Computed values

a mean-field microkinetic model on r²SCAN+rVV10//rev-vdW-DF2 (worse than guessing on published processes) run on thermal ALD of CoSi2 on Si-terminated CoSi2(111) from Co2(CO)8, then SiH3CH3, doses: 10 Pa for 2 s then 100 Pa for 10 s, with 5 s purges (remark: this model missed its lab check; growth from the precursor alone may be false; the model has no sink for the precursor's carbon, so any that stays limits growth; saturation is unsure, as dense layers rebuild the surface; unlimited, CVD-like growth from an endless supply of gas, with solid C favoured) finished: net Co deposition per ALD cycle at 400 °C = 1.9 atoms/nm², net Si deposition per ALD cycle at 400 °C = 3.8 atoms/nm²
harmonic transition-state theory on rev-vdW-DF2 run on SiI2OH(a) → SiI2(a) + OH(a) at the Si-terminated WSi2(112) surface, tetragonal polymorph (remark: this method missed its lab check on barriers; no saddle, as the path falls straight to the products) finished: log10 of the forward rate constant in s⁻¹ at 200 °C = 12.1, log10 of the forward rate constant in s⁻¹ at 300 °C = 12.1, log10 of the forward rate constant in s⁻¹ at 400 °C = 12.2
rev-vdW-DF2//r²SCAN+rVV10 run on clean (100)-oriented TiN surface, reaction Mo(PhEt)2 → Mo(PhEt)* + PhEt* (Mo(PhEt)2 = bis(ethylbenzene)molybdenum) at a full inhibitor layer of acetylacetone (enol) (bound by Hacac → C5H7O2* + ½ H2; 3.4 per nm²), supercell area of 1.78 nm² (remark: not checked against measurements; a surface atom is drawn up, over an unknown barrier; from a constrained structure, not a true saddle) finished: ΔETS (vs. separated reactants) = 7.61 eV, transition-state energy relative to the adsorbed state = 8.20 eV, ΔETS, inhibited minus uninhibited surface, each at its best site = 7.40 eV
r²SCAN with HSE06 band edges run on MgAl2O4 spinel, point defect As_i, dopant-favourable growth limit, μ_As − μ_As(elemental) = 0 eV (remark: a lower state may be missing; an unsure finite-size correction; not checked against measurements) finished: formation energy (charge +5, Fermi level at VBM) = -5.74 eV, formation energy (charge +4, Fermi level at VBM) = -3.39 eV, formation energy (charge +3, Fermi level at VBM) = -2.22 eV
r²SCAN ΔSCF on r²SCAN+rVV10 geometries run on (-111)-oriented monoclinic HfO2 after surface hydroxylation (2.3 × 10¹⁴ terminal and 2.3 × 10¹⁴ bridging OH groups/cm²), Zr atom (bonded to 4 Cl, and to 2 O of the surface) of intact adsorbed ZrCl4, surface concentration Γ = 0.76 nm⁻² (remark: not checked against measurements; at best metastable, as a reacted form is lower; a bond of the surface opens; less sure for a transition metal in a compound) finished: Zr 3d5/2 core-level shift with respect to Zr bound to 4 Cl atoms in gaseous ZrCl4 = -1.97 eV, initial-state contribution to the Zr 3d5/2 core-level shift relative to Zr bonded to 4 Cl in gas-phase ZrCl4 = -0.64 eV, final-state component ΔE_final of the Zr 3d5/2 shift from Zr bonded to 4 Cl in ZrCl4 gas = -1.33 eV
optB88-vdW//r²SCAN+rVV10 run on H-terminated Ru(0001) with one H atom in every fcc hollow, (dimethylamino)trimethylsilane adsorbed, supercell area of 1.01 nm² (remark: not checked against measurements) finished: adsorption energy for molecular (undissociated) adsorption, negative if favorable = -0.77 eV
scalar-relativistic LDA run on Na–La pair (neutral atoms, isolated), head-on impact, CM-frame energies, lowest electronic state obtained (remark: not checked against measurements) finished: classical turning point at 1 eV = 2.226 Å, classical turning point at 3 eV = 1.981 Å, classical turning point at 10 eV = 1.671 Å, classical turning point at 30 eV = 1.350 Å, classical turning point at 100 eV = 1.002 Å, classical turning point at 300 eV = 0.758 Å
r2SCAN run on InGaZnO4 (space group P2/m), Si_Ga-O_i pair, Ga and Zn ordered in rows, charge +1, C1 but nearly Cs symmetry, local vibrational mode: the 4th highest of 4, mainly a stretch of Si-O (remark: its lab check passed, but had no case like this) finished: wave number within the harmonic approximation = 759 cm⁻¹, harmonic LVM frequency with the defect's ¹⁶O replaced by ¹⁸O = 752 cm⁻¹, ω_harm (defect ²⁸Si → ³⁰Si) = 758 cm⁻¹
HSE06 run on polar o-phase of ZrO2 (space group Pca2_1) doped with Mo at 6.25% of cation sites and charge-balanced by vacancies on 3.12% of cation sites, σ = 0, Zr29Mo2O64 SQS (one configuration), monodomain, direction 1 = longest axis, direction 3 = +P defined from the fluorite structure (remark: not checked against measurements) finished: piezoelectric modulus d33 = -3.2 pm/V, piezoelectric modulus d31 = -12.9 pm/V, piezoelectric modulus d32 = -4.3 pm/V, piezoelectric modulus d15 = -10.7 pm/V, piezoelectric modulus d24 = 4.2 pm/V, thin-film piezoelectric coefficient d33,f along c, substrate-clamped = -6.41 pm/V
r2SCAN run on polar orthorhombic (Pca21) ZrO2 with La on 3.12% of the cation sites and Ta on 3.12% of the cation sites, σ = 0, Zr30LaTaO64 SQS (one configuration), monodomain, direction 1 = longest axis, direction 3 = +P defined from the fluorite structure (remark: not checked against measurements) finished: e33 piezoelectric coefficient = -1.63 C/m2, e31 piezoelectric coefficient = -2.25 C/m2, e32 piezoelectric coefficient = -1.90 C/m2, e15 piezoelectric coefficient = -0.33 C/m2, e24 piezoelectric coefficient = 0.77 C/m2
r²SCAN ΔSCF on HSE06 geometries run on amorphous Al2O3 on amorphous InGaZn4O7, O atom (bonded to 1 Si at 1.68 Å, 1 Ga at 1.90 Å and 1 Zn at 2.07 Å; bonded to the added Si; 3.7 Å into the amorphous InGaZn4O7 from the interface) at Si on Zn's site with added H (charge +3; 2.3 Å into the amorphous InGaZn4O7 from the interface) in a stack (remark: atoms' shifts narrowly missed their lab check; one small model of the interface; includes a wider rearrangement of the stack) finished: EB(O 1s, with defect) − EB(O 1s, same atom without defect) = 2.18 eV
transition-state theory on r²SCAN+rVV10 run on bare Cu(111) slab, reaction Hf(NMe2)4 → C8H23HfN4* + H* (by C-H scission; Hf(NMe2)4 = tetrakis(dimethylamido)hafnium) at a full inhibitor layer of thiophene (bound by thiophene → C4H3S* + ½ H2; 4.7 per nm²), 10 Pa gas pressure, 1.48 nm² cell (remark: not checked against measurements; a product has no bond to the surface, and might desorb; an unconfirmed saddle; assumes that the H is carried off; the inhibitors move aside, over an unknown barrier; with estimated vibrations) finished: log10 of the net rate per site in s⁻¹ at 150 °C, for this reaction in the absence of competing ones = -21.3, log10 of the net rate per site in s⁻¹ at 250 °C, for this reaction in the absence of competing ones = -18.3, log10 of the net rate per site in s⁻¹ at 350 °C, for this reaction in the absence of competing ones = -16.2